Calculated properties

Compound & Symmetry & System & Method & Remark & Result \\
\hline
S-covered Ir(100) at a coverage of 10.2 S atoms/nm², starting from the clean surface & - & removal of one surface atom as Ir(g), cell area 1.18 nm² & rev-vdW-DF2//r²SCAN+rVV10 & not checked against measurements; an upper bound & energy of removal at the most favourable site found, using surface ligands where any are needed 8.49 eV \\
the reaction Si2Cl6* → SiCl2SiCl3* + Cl* on Si-terminated tetragonal MoSi2(112) precovered with 3.0 (Cp) per nm² & - & 1.65 nm² cell & harmonic transition-state theory on RPBE//rev-vdW-DF2 & the layer rearranges into a higher form than its reference, and a lower one may exist; the search may have missed a lower arrangement of the layer; may be too fast, as any rise to the separated fragments isn't counted & log10 of the reactive sticking coefficient at 300 °C, neglecting site blocking by the layer -21.7 \\
rhodium metal & Fm-3m, No. 225 & compressive loading in the [110] direction, uniaxial stress state & r2SCAN & - & d(Rh–Rh) of the most stretched bond at a compressive strain of 10% 2.696 Å \\
aluminum nitride & P63mc, No. 186 & interstitial Be at the core of the pure screw threading dislocation with b = [0001], Burgers vector b = [0001], ξ ∥ [0001], most stable core structure found, defect spacing of 10.0 Å along the dislocation line & HSE06 on r²SCAN geometries & the same calculation in r2SCAN missed its lab check in Si; the core shifts or is rebuilt, so it depends on the defects' spacing & binding energy to the dislocation (positive = attractive) for a mid-gap Fermi level, charge state 0 at the core and +2 in the bulk 4.99 eV; binding energy to the dislocation in charge state +2 (positive = attractive) 4.00 eV; binding energy to the dislocation in charge state +1 (positive = attractive) 5.32 eV; binding energy to the dislocation in charge state 0 (positive = attractive) 7.40 eV \\
initially bare monoclinic HfO2(-111), after adding 10.7 HF per nm² & - & one impact of a neutral 25 eV Ar atom, incidence: normal, impact parameters: 1.26 Å (H, 0.3 Å deep) and 1.79 Å (F, 0.2 Å deep), slab temperature: 0 K, depth origin: topmost host atom, positive downward & r²SCAN molecular dynamics & one trajectory, not a mean & depth of the projectile at t = 1.2 fs -2.54 Å; depth of the projectile at t = 7.1 fs -1.89 Å; depth of the projectile at t = 13 fs -1.24 Å; depth of the projectile at t = 19.1 fs -0.59 Å; depth of the projectile at t = 25.6 fs 0.05 Å; depth of the projectile at t = 32.8 fs 0.67 Å \\
the aqueous reaction SiF3(SiH(SiH3)2) + H2O → SiF3(OH) + SiH2(SiH3)2 & - & undissociated molecules at 1 mol/L in pure water, no explicit solvent & ωB97M-V/SMD//B3LYP-D4 & checked against only a few measurements & G(products) − G(reactants) at 25 °C -111.4 kJ mol⁻¹; electronic energy of reaction -90.7 kJ mol⁻¹ \\
Si(111), with one F on each top Si atom, after adsorbing 3.5 F per nm² & - & 1.15 nm² cell & r²SCAN+rVV10 & a rebuilt layer, which a real surface needn't reach & ⟨q_Bader⟩, added F, CN_Si = 1 -0.86 e; d(F-Si), mean for added F bonded to 1 Si 1.580 Å \\
amorphous InGaZnO4 with a low mass density of 5.53 g cm⁻³ & - & O atom (of a hydroxyl; neighbours In at 2.15 Å (which has 6 O), In at 2.19 Å (6 O), In at 2.48 Å (6 O); H at 0.964 Å; 0.96 Å from the defect) at interstitial H (charge +1; as a hydroxyl; nearest metals In at 2.6 Å, Zn at 2.7 Å, In at 2.8 Å, Ga at 3.0 Å and In at 3.1 Å) & r²SCAN with a full core hole & such values missed their lab check; a learned potential made the glass & defect-induced shift of the same atom's O K-edge onset 1.75 eV; O K-edge XAS centroid shift vs. the same atom in the defect-free structure 1.19 eV \\
reaction Ru(acac)(CO)2* → Ru(CO)2* + acac* on Al/Ru-terminated RuAl(110) & - & acac: acetylacetonate & rev-vdW-DF2 & DFT didn't follow the whole path & Ru-O bond length in the transition state (breaking bond) 2.11 Å; absolute value of the transition-state imaginary frequency, frozen slab 103 1/cm; net atomic Bader charges summed over the adsorbate in the transition state -1.87 e; ZPVE correction to the forward barrier height -0.02 eV \\
amorphous phase of In-Ga-Zn-O with 1:1:2 cation stoichiometry & - & Zn atom (neighbours O at 1.90, 1.99, 2.04 and 2.04 Å; nearest metal Ga at 2.62 Å; 2.44 Å from the defect) at interstitial H (charge +1; as a hydroxyl; nearest metals Zn at 2.4 Å, Zn at 2.6 Å, Zn at 2.8 Å, Ga at 2.9 Å and In at 3.0 Å) & HSE06 ΔSCF on r²SCAN geometries & not checked against measurements; a learned potential made the glass; includes a lasting rearrangement of the glass; without the cell's charged background, about 0.2 eV higher per unit of positive charge & Zn 2p binding energy relative to the average for zinc in the defect-free film 0.37 eV \\
extra Fe atom in organosilicate glass (SiCOH) with CH2 as a quarter of its bridges & - & charge state +2, averaged over the lowest-energy site in each cell & r2SCAN & this method missed its lab check; the glass is a bond-switching model & NN distance around Fe 2.00 Å \\
clean Pt(111) & - & ordered monolayer of the phosphonic acid C7H9O3P (R-PO(OH)2 → RPO3H* + ½ H2, R = benzyl), areal density 5 nm⁻², 2-molecule supercell & optB88-vdW on rev-vdW-DF2 geometries & not checked against measurements; noisy by about 0.05 eV & substrate workfunction (WF) before SAM deposition 5.98 eV \\
amorphous phase of In-Ga-Zn-O with 3:1:1 cation stoichiometry & - & O atom (bonded to 2 In and 1 Ga at 1.91 to 2.28 Å), no defects, quench #7 & HSE06 on r²SCAN geometries & such values missed their lab check; a learned potential made the glass & C_Q(¹⁷O) 5.23 MHz \\
C2H4* on Al-terminated Ni2Al3(10-11) & - & - & detailed balance with unit sticking on RPBE//rev-vdW-DF2 & the same calculation in rev-vdW-DF2 missed its lab check on binding energies & log10(kd/s⁻¹) for desorption at 200 °C 4.6; log10(kd/s⁻¹) for desorption at 300 °C 6.7; log10(kd/s⁻¹) for desorption at 400 °C 8.1 \\
In-Zn-O in the amorphous phase (In:Zn at. ratio 1:1) & - & O atom (bonded to 3 In; 3.60 Å from the defect) at an O vacancy (charge 0; the missing O was bonded to 3 In and 1 Zn; nearest metals Zn at 1.6 Å, In at 2.0 Å, In at 2.0 Å, In at 2.9 Å and In at 3.1 Å) & r2SCAN & not checked against measurements; a learned potential made the glass; with the core hole its sign may differ & ΔEB(O 1s, initial state) with respect to the pristine-film O average -0.23 eV; O 1s binding energy shift in the initial-state approximation, relative to the same atom without the defect 0.01 eV \\
amorphous ZrO2/amorphous Al2O3 heterostructure & - & O vacancy (charge -1; spin moment 1 μB; 1.9 Å into the amorphous ZrO2 from the interface; nearest its centre are Zr at 2.1 Å, Zr at 2.2 Å and O at 2.3 Å) in a stack & PBEsol on HSE06 geometries & atoms' shifts narrowly missed their lab check; one small model of the interface & change in initial-state Zr 3d binding energy caused by the defect at one atom 2.1 Å from its centre -0.08 eV; change in initial-state Zr 3d binding energy caused by the defect at one atom 2.2 Å from its centre -0.33 eV; change in initial-state O 1s binding energy caused by the defect at one atom 2.3 Å from its centre -0.01 eV; change in O 1s binding energy on introducing the defect (initial-state model, single atom, lower in value of 2 kinds of site 2.4 Å from the defect centre) -0.21 eV; defect-induced ΔEB(O 1s) (initial state, one atom 2.4 Å from the defect center, higher of 2 distinct values there) 0.11 eV; change in initial-state Zr 3d binding energy caused by the defect at one atom 2.5 Å from its centre -0.84 eV \\